Simulation summary

Q: What does DFT-HSE06 give for rhombohedral Cu1 S3 Sc1 Zn1 in #160?
A: The computed electronic band gap is 1.96 eV.

Task: estimate the DFT-r2SCAN result for trigonal Na2 O7 Tl2 V2 in #147.
Answer: computed electronic band gap 2.25 eV

Q: What does DFT-HSE06 give for tetragonal Ag4 F5 Li1 in #79?
A: The computed electronic band gap is 1.67 eV.

Q: What does DFT-r2SCAN give for rhombohedral ordered Ba0.25Sr0.75Te0.5Se0.5 in #166?
A: The computed electronic band gap is 2.16 eV.

Q: What does r2SCAN+rVV10 give for monoclinic Cs1 Na1 Pt1 Te3 in #11?
A: The computed electronic band gap is 1.04 eV.

Task: estimate the DFT-HSE06 result for tetragonal O4 Pb2 Th1 in #139.
Answer: computed electronic band gap 2.86 eV

Task: estimate the r2SCAN+rVV10 result for monoclinic Ba4 In24 O1 Ra24 Se19 in #8.
Answer: computed electronic band gap 0.00 eV

Q: What does DFT-HSE06 give for tetragonal Hg1 O40 Si8 Sr23 in #75?
A: The computed electronic band gap is 4.58 eV.

Q: What does DFT-HSE06 give for hexagonal germanium(IV) nitride (Ge3N4) in #176?
A: The computed electronic band gap is 3.38 eV.

Task: estimate the DFT-HSE06 result for rhombohedral Al2 Hf1 Mg1 N4 in #166.
Answer: computed electronic band gap 2.89 eV

Task: estimate the DFT-HSE06 result for Nd2ThO4Te in P4/mmm (remark: 4f levels left out).
Answer: computed electronic band gap 2.27 eV

Q: What does HSE06 with spin-orbit coupling give for monoclinic Al5 Ga4 Sb9 in #5?
A: The computed electronic band gap is 1.25 eV.